DFT results

Crystal  Symmetry  Theory  Formation enthalpy [eV/atom]
orthorhombic Bi2SeS2  No. 62  r²SCAN  -0.42
tetragonal Hg2AgBSe4  No. 82  r2SCAN+rVV10  -0.16